PBEsol ΔSCF on HSE06 geometries predicts that an O atom (bonded to 2 Si at 1.61 to 1.64 Å with an angle of 165°; 1.6 Å from the defect's centre; 0.3 Å into the amorphous SiO2 from the interface) at a Si dangling bond (backed by two Si and one O) (charge 0; spin moment 1 μB; 0.8 Å into the Si from the interface) in a stack of SiO2 on Si(001) under 1.5% biaxial tension (remark: atoms' shifts narrowly missed their lab check; one small model of the interface) has an O 1s core-level shift in the initial-state approximation, with respect to the same atom in the absence of the defect of 0.18 eV and a final-state term of ΔEB(O 1s) relative to the same atom in the defect-free model of -0.23 eV. r2SCAN ΔSCF on r2SCAN+rVV10 geometries predicts that an O atom (in O2; bonded to O, and to C of the surface; accepting an H bond from O) of reacted O2 (turned into CH3O2 (with CH3 from the slab, on Si)) on α-cristobalite SiO₂(101) with OSiMe3 and OH coverages of 2.4 and 2.4 nm⁻² (coverage 0.61 per nm²) (remark: not checked against measurements; one of several forms of this termination; other products may be lower) has an initial-state O 1s chemical shift referenced to O bonded to 2 H atoms in the free H₂O molecule of 2.11 eV. r2SCAN ΔSCF on r2SCAN+rVV10 geometries gives an O atom (bonded to H and C) of intact adsorbed EtCOOH on bare α-Al2O3(0001) (coverage 0.73 per nm²) (remark: not checked against measurements; at best metastable, as a reacted form is lower) an initial-state part of the O 1s shift (relative to O bonded to H and C in gaseous EtCOOH) of 1.96 eV. r2SCAN ΔSCF on r2SCAN+rVV10 geometries predicts that an O atom (in C6H15O3Si; bonded to C and Si) of reacted Si(OEt)4 (split into C6H15O3Si (on Al and Ru) and C2H5O (on Al and Ru)) on bare RuAl(110) (coverage 1.00 per nm²) (remark: not checked against measurements; other products may be lower) has an initial-state part of the O 1s shift (relative to O bonded to C and Si in gaseous Si(OEt)4, after adding the adsorbate-free surface's work function) of 1.29 eV. r2SCAN ΔSCF on r2SCAN+rVV10 geometries predicts that an O atom (bonded to N) of intact adsorbed N2O on clean (100) surface of silicon with p(2×2) ordering of buckled dimers (coverage 0.85 per nm²) (remark: not checked against measurements; at best metastable, as a reacted form is lower) has an initial-state component of the O 1s binding energy shift with respect to O bound to N in gaseous N₂O of -2.21 eV. r2SCAN ΔSCF on r2SCAN+rVV10 geometries predicts that an O atom (in ClMoO2; bonded to Mo, and to La of the surface; one of 2 alike) of the adsorbed product of the step MoO2Cl2 → MoO2Cl* + Cl* on bare (0001)-oriented slab of hexagonal La₂O₃ (coverage 0.83 per nm²) (remark: its lab check passed, but had no case like this; the substrate's O line converged slowly; the product may have lower forms) has an O 1s core-level shift excluding final-state screening, relative to the same line of the substrate of 1.02 eV. r2SCAN ΔSCF on r2SCAN+rVV10 geometries predicts that a surface O atom (bonded to H and 3 Mg, and to O of the adsorbate; donating 2 H bonds to O; 0.2 Å above the adsorbate-free surface's top heavy atom) beside adsorbed atomic O on hydroxyl-terminated MgO(111) with 13.1 bridging OH groups per square nanometer (coverage 1.09 per nm²) (remark: at best metastable, as a reacted form is lower) has an O 1s core-level shift excluding final-state screening, relative to the same line of the substrate of 3.89 eV. r2SCAN ΔSCF on r2SCAN+rVV10 geometries gives an O atom (bonded to N) of intact adsorbed N2O on bare amorphous InGaZnO4 (coverage 0.86 per nm²) (remark: its lab check passed, but had no case like this; one small patch, and a learned potential made the glass) an O 1s core-level shift excluding final-state screening, relative to the same line of the substrate of 4.05 eV.